DFT results

Q: What does LDA give for CuAgCdSiS$_2$Te$_2$ (C2) (remark: doubtful: it includes the strain energy of another functional's geometry)?
A: The energy of mixing from Cu2CdSiS2Te2 and Ag2CdSiS2Te2 in the Fmm2 structure is -2.394 meV/atom.